Simulation summary

formula	symmetry	functional	remark	energy of the lowest plasmon for the best-conducting or the mean polarisation [eV]
Ca2RhCu3	R-3m	r²SCAN, for the best-conducting or the mean polarisation	above a zero of ε1 at 0.57 eV that is too damped to count	9.91
inverse Heusler Fe2CoSi	F-43m	r²SCAN, for the best-conducting or the mean polarisation	above a zero of ε1 at 0.99 eV that is too damped to count	21.88
Y3Cu2Ga3	Cmcm	r²SCAN, for the best-conducting or the mean polarisation	above a zero of ε1 at 2.17 eV that is too damped to count	13.71
CoGa2Al6	P-62m	r²SCAN, for the best-conducting or the mean polarisation	-	16.38
D022-TiGa3	I4/mmm	r²SCAN, for the best-conducting or the mean polarisation	above a zero of ε1 at 0.97 eV that is too damped to count	15.15
Cu7Zn9	Pm-3m	r²SCAN, for the best-conducting or the mean polarisation	-	2.24
NiGeSb	Pbca	r²SCAN+rVV10, for the best-conducting or the mean polarisation	above a zero of ε1 at 0.26 eV that is too damped to count	17.64
DyRuGa3	Pm-3m	r²SCAN, for the best-conducting or the mean polarisation	above a zero of ε1 at 0.93 eV that is too damped to count	16.10
LaNbSi3	P63/mmc	r²SCAN, for the best-conducting or the mean polarisation	above a zero of ε1 at 0.59 eV that is too damped to count	16.12
BaCaPd	P21/c	r²SCAN, for the best-conducting or the mean polarisation	-	8.56
Sc5Sb4Se	Immm	r²SCAN, for the best-conducting or the mean polarisation	above a zero of ε1 at 0.73 eV that is too damped to count	16.12
barium platinate (BaPtO3)	Pm-3m	r²SCAN, for the best-conducting or the mean polarisation	above a zero of ε1 at 2.36 eV that is too damped to count	2.86
Na2ZnSn3	Cm	r²SCAN, for the best-conducting or the mean polarisation	above a zero of ε1 at 0.43 eV that is too damped to count	11.89
Zr3Mn4Ge4	Immm	r²SCAN, for the best-conducting or the mean polarisation	above a zero of ε1 at 0.81 eV that is too damped to count	17.76
La3Mg4Si4	Immm	r²SCAN, for the best-conducting or the mean polarisation	above a zero of ε1 at 0.39 eV that is too damped to count	13.26
ZrNbSb	Pnma	r²SCAN, for the best-conducting or the mean polarisation	above a zero of ε1 at 1.28 eV that is too damped to count	18.26
PrTc4Si2	Cmmm	r²SCAN, for the best-conducting or the mean polarisation	above a zero of ε1 at 1.05 eV that is too damped to count	16.75
TiCrAs	P-62m	r²SCAN, for the best-conducting or the mean polarisation	above a zero of ε1 at 0.54 eV that is too damped to count	20.65
HfTaAs	Pnma	r²SCAN, for the best-conducting or the mean polarisation	above a zero of ε1 at 1.27 eV that is too damped to count	20.62
PrThPd6	Fm-3m	r²SCAN, for the best-conducting or the mean polarisation	-	0.94
Ti2GeSi3	C2221	r²SCAN, for the best-conducting or the mean polarisation	above a zero of ε1 at 1.10 eV that is too damped to count	19.06
Sc3CuSi2	Pnma	r²SCAN+rVV10, for the best-conducting or the mean polarisation	above a zero of ε1 at 0.31 eV that is too damped to count	15.43
Fe7Ni	Im-3m	r²SCAN, for the best-conducting or the mean polarisation	-	7.11
CuCr2Te4	Fd-3m	r²SCAN, for the best-conducting or the mean polarisation	above a zero of ε1 at 0.45 eV that is too damped to count	16.97